First-principles data

PBEsol gives Al6InAg3 (space group P-3m1) (remark: doubtful) a DOS within ~0.2 eV of E_F of 0.321 states/eV per atom.